Computed values

Q: What does r2SCAN+rVV10 give for monoclinic YC₂O₄Cl₃ (space group No. 12)?
A: The ρ is 2.29 g/cc, the energy relative to competing phases is 84 meV/atom and the crystal binding energy relative to isolated atoms is 5.33 eV/atom.

Q: What does r2SCAN+rVV10 give for TlTaCl6 (space group F-43m)?
A: The ρ is 4.25 g/cc, the energy relative to competing phases is 25 meV/atom and the crystal binding energy relative to isolated atoms is 3.89 eV/atom.

Task: estimate the r²SCAN result for orthorhombic Rb₂MgH₄ (space group No. 62).
Answer: ρ 2.31 g/cc, energy relative to competing phases 27 meV/atom and crystal binding energy relative to isolated atoms 2.09 eV/atom

Task: estimate the r²SCAN result for orthorhombic Li₂Fe₁₁Pd₃N₄ (space group No. 47).
Answer: ρ 7.42 g/cc, energy relative to competing phases 42 meV/atom, crystal binding energy relative to isolated atoms 4.48 eV/atom and DOS(EF) 0.50 per eV per atom

Q: What does PBE give for tetragonal HoFeBS (space group No. 129) (spin-unpolarized)?
A: The ρ is 7.39 g/cc and the DOS(EF) is 0.42 per eV per atom.

Q: What does PBE give for tetragonal PaRuSbAs (space group No. 129)?
A: The ρ is 10.54 g/cc, the energy relative to competing phases is 8 meV/atom, the crystal binding energy relative to isolated atoms is 5.51 eV/atom and the DOS(EF) is 0.60 per eV per atom.

Task: estimate the r2SCAN+rVV10 result for monoclinic ZnSn₂Cl₆ (space group No. 5).
Answer: ρ 3.50 g/cc, energy relative to competing phases 66 meV/atom and crystal binding energy relative to isolated atoms 3.05 eV/atom

Q: What does r2SCAN+rVV10 give for orthorhombic LiBa₂SrN (space group No. 63)?
A: The ρ is 3.33 g/cc and the crystal binding energy relative to isolated atoms is 2.96 eV/atom.

Q: What does r²SCAN give for monoclinic EuO(OH)?
A: The ρ is 6.49 g/cc, the energy relative to competing phases is -27 meV/atom and the crystal binding energy relative to isolated atoms is 4.95 eV/atom.

Q: What does r²SCAN give for tetragonal Li₂Sn₅ (space group No. 127)?
A: The ρ is 6.13 g/cc, the energy relative to competing phases is 37 meV/atom, the crystal binding energy relative to isolated atoms is 2.93 eV/atom and the DOS(EF) is 0.38 per eV per atom.

Q: What does r²SCAN give for rhombohedral ordered Ba₀.₆Sr₀.₄F₂ (space group No. 166)?
A: The ρ is 4.69 g/cc, the energy relative to competing phases is 14 meV/atom and the crystal binding energy relative to isolated atoms is 5.42 eV/atom.

Q: What does r2SCAN+rVV10 give for 1T-Lu2CCl2 (space group P-3m1)?
A: The ρ is 7.16 g/cc, the energy relative to competing phases is -50 meV/atom and the crystal binding energy relative to isolated atoms is 5.78 eV/atom.